DFT results

When the oxidative addition reaction Ni(CO)₃ + Cl₂ → NiCl₂(CO)₃ in the gas phase is calculated with ωB97X-D3(BJ), the cleaved Cl-Cl bond distance in the product is 4.37 Å, the product-state Cl–Cl bond order from Mayer analysis (bond broken in the reaction) is 0.00, the r(Ni–Cl) for the bond formed in the product is 2.23 Å, the Mayer bond order of the new Ni-Cl bond in the product is 0.87 and the Hirshfeld (stockholder) charge of nickel in the product is 0.21 e.